Within DFT-PBEsol, a neutral silicon-on-tin antisite (site 2 of 3) in Sn$_{3}$Ge$_{2}$Si$_{3}$ [P3m1] (supercell size: 32 atoms, reference: pure elements) is found to have a defect formation energy of -0.1 eV. Within DFT-r2SCAN, GaRh$_{4}$Ir$_{2}$Mo [P4/mmm] is found to have an energy of formation of -0.3 eV per atom. Within SG4, palladium replacing nickel in Al$_{4}$NiY$_{2}$Si$_{2}$ [C2/m] (site fraction 1/4) is found to have a density of states within about 0.4 eV of the Fermi level of 0.340 states/eV per atom. An ultrathin sheet of GaSeF [Pnnm] (layer number N = 1) was studied in HSE06+D3, where its mean distance to the nearest neighbour equals 1.988 Å, its height between the outermost atoms equals 4.191 Å, its lattice constant a equals 3.792 Å and its lattice constant b equals 5.220 Å. Within r2SCAN+rVV10+SOC, a neutral molybdenum-on-titanium antisite (site 3 of 3) in Zn$_{4}$MoTi$_{5}$ [P4/mmm] (supercell size: 40 atoms) is found to have a density of states within about 0.4 eV of the Fermi level of 0.721 states/eV per atom. the IrCuS$_{2}$ (100) surface [C2/m] (5.8 Å thick film) was studied in DFT-HSE06 (remark: doubtful: the cells may differ in a second way, such as a distortion that only some of them made, so their differences needn't come from the stated change), where its surface energy equals 0.8 J/m². Within DFT-HSE06, RuFeRhGa [F-43m] is found to have a density of states within about 0.2 eV of the Fermi level of 0.253 states/eV per atom, a spin polarisation near the Fermi level of 40.85 % and a largest spin moment on one atom of 3.576 μB. Within DFT-HSE06, the La$_{2}$Sr (10$\bar{1}$1) surface [P$\bar{3}$m1] (9.3 Å thick film) is found to have a work function of 2.7 eV.